Simulation summary

At the DFT-r2SCAN level, Sc3ZrCu4 (Im-3m) shows an energy above the lowest-energy combination of other phases of 20 meV per atom and a density of states at the Fermi energy of 0.65 per eV per atom.
According to DFT-r2SCAN, K2NbO3(OH) (Cm) has an energy above the lowest-energy combination of other phases of 6 meV per atom.